- hexagonal ZrTiGe (P-62m, hexagonal): PET-MAD-S 1.6 (machine-learned potential) lowest optical phonon at the zone centre (negative if imaginary) 116.5 cm⁻¹
- monoclinic HfSn4S9Se (Cm, monoclinic), two-dimensional (2D) nanosheet, 2 layers: rVV10 cleavage energy 0.37 J/m2
- CaHfN2 (R-3m), Cd substituting for Ca, 1 in 16: HSE06 hybrid DFT lattice constant a 3.278 Å, lattice constant c 16.73 Å, mean distance from the doped site to its 6 nearest neighbours 2.496 Å, change in volume per atom -0.187 %
- triclinic MoCuAl10 (P-1, triclinic), neutral point defect B_{i}, 36-atom cell, from the pure elements: HSE06 hybrid DFT (remark: doubtful: it includes the strain energy of another functional's geometry) formation energy 1.10 eV
- orthorhombic Cd2OSe (Cmc21, orthorhombic), (100) surface, 3.7 Å film: HSE06 hybrid DFT calculated band gap 2.78 eV
- B2 PdAl, point defect Zr_{Pd}, 1 in 16: MS-PBEl density of states within about 0.4 eV of the Fermi level 0.418 states/eV per atom
- trigonal La3IrNi2Sn3 (P31m, trigonal), neutral point defect Ir_{La}, 27-atom cell, from the pure elements: HSE06 hybrid DFT (remark: doubtful: it includes the strain energy of another functional's geometry) formation energy 3.69 eV
- trigonal RbNaPb2As2 (P3m1, trigonal), (11-20) surface, 4.3 Å film: DFT (PBEsol) electron affinity 2.17 eV
- Cs6Ag3AuI2 (C2): r2SCAN meta-GGA energy of mixing from Cs3Au2I and Cs3Ag2I in the C2/c structure 0.522 meV/atom
- tetragonal Ir3Rh (I4/mmm, tetragonal), (100) surface, 7.6 Å film: r2SCAN meta-GGA work function 5.53 eV
- Ruddlesden-Popper distrontium titanate (I4/mmm, tetragonal), point defect Co_{Ti}, 1 in 5: r2SCAN meta-GGA net spin moment of the cell 0.999 μB, largest spin moment on one atom 0.734 μB
- tetragonal NiCuZnAl (P4mm, tetragonal), (110) surface, 6.1 Å film: r2SCAN meta-GGA work function 4.76 eV
- monoclinic CdSbI (P21/m, monoclinic): rVV10 lattice constant a 5.022 Å, lattice constant b 4.394 Å, lattice constant c 10.98 Å, density 5.080 g/cm³, mean distance to the nearest neighbour 2.856 Å, β of the conventional cell 103.0 °
- tetragonal FePt2 (I4/mmm, tetragonal), (001) surface, 22.6 Å film: HSE06 hybrid DFT work function 5.12 eV
- Bi2InSbTe6, (010)-cut slab, about 10 Å thick (on the ordered crystal's own axes): r2SCAN meta-GGA work function 4.26 eV
- corundum-type In2O3 (R-3c): HSE06 hybrid DFT calculated widest gap near the Fermi level 2.732 eV, calculated gap between filled and empty levels 2.732 eV; vs lab value: band gap = 3.0 eV (corundum type, approximate)